When GaLaGe (P3m1) is calculated with r2SCAN, the E$_{f}$ is -0.86 eV per atom.
We ran r2SCAN+rVV10 on monoclinic LiVO3 (C2/c) and found that its E$_{f}$ is -2.55 eV per atom.
When AgPd (P4/nmm) is calculated with r2SCAN, the E$_{f}$ is -0.05 eV per atom.
When Hf2B3 (Cmcm) is calculated with LDA, the E$_{f}$ is -0.96 eV per atom.